Calculated properties

BEEF-vdW gives the neutral V(Cu) defect (next to 2 In and 6 Sn) in trigonal AuCuInSn₃ (space group P3m1) (36 atoms/cell) an electronic density of states near the Fermi level (within about 0.4 eV) of 0.422 states/eV per atom. HISS predicts that monoclinic Ti₃Nb₃Ge₄ (space group C2) has an electronic density of states near the Fermi level (within about 0.4 eV) of 0.275 states/eV per atom. GAM predicts that Fe5Si (space group P-3m1) has an electronic density of states near the Fermi level (within about 0.4 eV) of 0.692 states/eV per atom, a spin polarization around the Fermi energy of -38.48 % and a maximum site-projected spin moment of 2.588 μ_B. HSE03 predicts that Mn6Al11Tl (space group C2/m) (close pair) (remark: not the ground state) has an electronic density of states near the Fermi level (within about 0.4 eV) of 0.429 states/eV per atom, a spin polarization around the Fermi energy of -25.25 %, a total spin magnetic moment of the cell of 38.48 μ_B and a maximum site-projected spin moment of 3.720 μ_B. DFT (LDA) gives the Fe(Pt) defect (site 3 of 3) in tetragonal NbV₄Pt₅ (space group P4/mmm) (20% Fe doping) an electronic density of states near the Fermi level (within about 0.4 eV) of 0.953 states/eV per atom. r2SCAN+D3(BJ)-ATM predicts that trigonal TaW₂MoP₄ (space group P3m1) has an electronic density of states near the Fermi level (within about 0.4 eV) of 0.391 states/eV per atom. rVV10 predicts that monoclinic TaWMo₂S₈ (space group Pm) has an electronic density of states near the Fermi level (within about 0.4 eV) of 0.264 states/eV per atom. r2SCAN+rVV10 gives the neutral v(N) defect in rhombohedral V₃N₂ (space group R-3c) (40 atoms/cell) an electronic density of states near the Fermi level (within about 0.4 eV) of 0.631 states/eV per atom. DFT (LDA) predicts that tetragonal PtPd₂Cu₉ (space group P4/mmm) has an electronic density of states near the Fermi level (within about 0.4 eV) of 0.396 states/eV per atom. TASK gives the neutral V(Ta) defect in hexagonal Ta₂CN (space group P-6m2) (36 atoms/cell) an electronic density of states near the Fermi level (within about 0.4 eV) of 0.453 states/eV per atom. DFT-PBEsol gives orthorhombic Nb₃Co₄Ge₄ (space group Immm) an electronic density of states near the Fermi level (within about 0.4 eV) of 0.690 states/eV per atom. WC predicts that the Sb(Co) defect in L10 CoPt (1/16 substitution) has an electronic density of states near the Fermi level (within about 0.4 eV) of 1.153 states/eV per atom, a spin polarization around the Fermi energy of -60.75 % and a maximum site-projected spin moment of 1.944 μ_B.